Within LDA, a neutral antimony vacancy defect (5-fold site) in a sheet of BiSb2GaSe6 (20-atom cell) (remark: doubtful) is found to have an electron affinity of 5.5 eV. Within r²SCAN, the (100) surface of CaBiO2I (I4mm) (9.9 Å film) is found to have an electron affinity of 3.4 eV.